Simulation summary

| formula | system | theory | remark | Bader charge of Cl (with the core hole, counting its charge) [e] | adsorbate's gain of Bader electrons with the core hole (which overstates the charge transfer) |
|---|---|---|---|---|---|
| Si(100)-(2×1):Cl with Cl–Si–Si–Cl dimers | Cl atom (in Cl2S, which has no bond to the surface; bonded to S; one of 2 alike) of reacted SOCl2 (split into Cl2S (with no bond to the surface) and O (on Si)), coverage 0.85 per nm² | r2SCAN on r2SCAN+rVV10 geometries | other products may be lower; less sure, as electrons probably drifted into a level that the hole pulls down | 0.26 | 0.11 |